DFT results

At the r2SCAN+rVV10 with HSE06 band edges level, Fd-3m MgAl2O4(111) on P-3m1 Ba5Nb4O15(0001) shows a valence band offset of MgAl₂O₄ with respect to Ba₅Nb₄O₁₅ of 1.12 eV and a conduction band offset of MgAl₂O₄ with respect to Ba₅Nb₄O₁₅ of 4.29 eV.
According to r2SCAN+rVV10 with HSE06 band edges, Fm-3m MnO(100) on F-43m InAs(100) has a valence band offset of MnO with respect to InAs of -0.973 eV and a conduction band offset of MnO with respect to InAs of 1.75 eV.
At the r2SCAN+rVV10 level, CaAg(001) [Cmcm] on top of CoSi₂(111) [Fm3̄m] shows a work of separation W_sep of 2.23 J m⁻², a minimum interfacial distance of 2.49 angstrom and a work function difference (CaAg minus CoSi₂) of -2.01 eV.
According to HSE06 + SOC, the interface of SiGe (Ge content 90.625%) with Cd₀.₀₆₂₅Mg₀.₉₃₇₅S₀.₇₅Se₀.₂₅ on GaAs(110) has a valence band offset of Si₀.₀₉₃₇₅Ge₀.₉₀₆₂₅ with respect to Cd₀.₀₆₂₅Mg₀.₉₃₇₅S₀.₇₅Se₀.₂₅ of 2.74 eV, a calculated band gap of Si₀.₀₉₃₇₅Ge₀.₉₀₆₂₅ of 0.745 eV and a calculated band gap of Cd₀.₀₆₂₅Mg₀.₉₃₇₅S₀.₇₅Se₀.₂₅ of 3.83 eV.
At the r2SCAN+rVV10 level, Ti₃B₄(001) [Immm] on top of NaHF₂(011̄2) [R3̄m] (remark: this method failed a lab check: work of separation) shows a work of separation W_sep of 0.562 J m⁻².
At the HSE06 + SOC level, the interface of GaAsP (P content 31.25%) with Hg₀.₅Zn₀.₃₇₅Mg₀.₁₂₅S on GaAs(110) shows a valence band offset of GaAs₀.₆₈₇₅P₀.₃₁₂₅ with respect to Hg₀.₅Zn₀.₃₇₅Mg₀.₁₂₅S of 1.01 eV, a calculated band gap of GaAs₀.₆₈₇₅P₀.₃₁₂₅ of 1.50 eV and a calculated band gap of Hg₀.₅Zn₀.₃₇₅Mg₀.₁₂₅S of 1.70 eV.
According to r2SCAN+rVV10 with HSE06 band edges, Ru(0001) on HfO2(−111) (baddeleyite structure) has an n-type Schottky barrier of 2.29 eV.
At the r2SCAN+rVV10 level, TaSi₂(101̄1) [P6₄22] on top of W₂C(010) [Pbcn] shows a work of separation W_sep of 4.35 J m⁻², a minimum interfacial distance of 1.96 angstrom and a work function difference (TaSi₂ minus W₂C) of -0.113 eV.